Task: estimate the AM05 result for a (001) film of intermetallic Ti5MoMn6 (parent-cubic {110} orientation, thickness of about 12 Å, with replacement of the outermost titanium by hafnium).
Answer: DOS near EF (about ±0.2 eV) 1.016 states/eV per atom, near-EF spin polarization -22.66 % and largest atomic spin magnetic moment 1.451 μ_B

Task: estimate the PBEsol result for the barium iron tantalum oxide Ba3FeTa2O9 in P-3m1.
Answer: cell parameter a 5.739 Å, cell length c 7.057 Å, ρ_calc 8.034 g/cm3, mean nearest-neighbor separation 2.159 Å and mean interatomic distance between tantalum and its 6 nearest neighbouring atoms 2.003 Å

Task: estimate the SOGGA result for Ir-site Mn in intermetallic LaIrNi2 in R3m (sublattice concentration 1/8) (remark: doubtful: it includes the strain energy of another functional's geometry).
Answer: substitutional energy 0.98 eV

Task: estimate the r2SCAN+SOC result for intermetallic BaLa4 in I4/mmm.
Answer: DOS near EF (about ±0.2 eV) 1.492 states/eV per atom

Q: What does r2SCAN+D3(BJ) give for a neutral Ca-site vacancy (5-fold site) in calcium niobium nitride Ca3NbN3 in Cmcm (28-site supercell, all Δμ = 0 relative to the elemental phases)?
A: The formation enthalpy is 4.10 eV.

Task: estimate the PBEsol result for Ag substituting for Pt in Y2Pt in Pnma (1 in 8).
Answer: DOS near EF (about ±0.4 eV) 0.939 states/eV per atom

Q: What does LDA give for S-site As in sodium scandium sulfide NaScS2 in R-3m (sublattice concentration 1/14) (remark: doubtful: the moment doesn't fit the electron count, so bands are partly filled on this k-mesh)?
A: The calculated largest eigenvalue gap in the neighborhood of the Fermi level is 1.147 eV and the calculated E_LUMO − E_HOMO is 0.000 eV.

Q: What does PBEsol give for Al3GaP4S12Se4 in P1?
A: The direction-averaged hole mass mh (harmonic mean) is 0.780 m0 and the energy relative to the composition-weighted average of AlPS3Se and GaPS3Se in their P1 forms is -0.015 meV atom⁻¹.